First-principles data

1. V5SiC2 (space group I4/mcm, #140), platinum dissolved at low concentration: DFT (r2SCAN) (remark: it replaces Si; with a chemical potential of -1.33 eV for the replaced atom) solution energy relative to the elemental solute 0.14 eV
2. Mn3Al10 (space group P63/mmc, #194), silicon dissolved at low concentration: DFT (r2SCAN) (remark: it replaces Al; with a chemical potential of -0.1 eV for the replaced atom) solution energy relative to the elemental solute -0.33 eV
3. Co3NiSi8 (space group Pm-3m, #221), phosphorus dissolved at low concentration: DFT (r2SCAN) (remark: it replaces Si; with a chemical potential of -0.3 eV for the replaced atom) solution energy relative to the elemental solute -0.14 eV
4. MoRu3 (space group P-6m2, #187), copper dissolved at low concentration: DFT (r2SCAN) (remark: it replaces Mo; with a chemical potential of 0.0 eV for the replaced atom) solution energy relative to the elemental solute 0.01 eV
5. WGe2 (space group Pnma, #62), arsenic dissolved at low concentration: DFT (r2SCAN) (remark: it replaces Ge; with a chemical potential of 0.0 eV for the replaced atom) solution energy relative to the elemental solute 0.12 eV
6. tetragonal YSi2, rhodium dissolved at low concentration: DFT (r2SCAN) (remark: it replaces Si; with a chemical potential of 0.0 eV for the replaced atom) solution energy relative to the elemental solute -3.08 eV
7. hexagonal close-packed Zr, gallium dissolved at low concentration: DFT (r2SCAN) (remark: it replaces Zr) solution energy relative to the elemental solute -0.94 eV, solution energy at the solubility limit 0.64 eV, volume difference relative to the pure host -10.9 Å³ per solute atom, strongest solute–vacancy binding energy among neighboring sites 0.05 eV
8. NaLuPd6O8 (space group Pm-3, #200), copper dissolved at low concentration: DFT (r2SCAN) (remark: it replaces Pd; with a chemical potential of -0.17 eV for the replaced atom) solution energy relative to the elemental solute -0.45 eV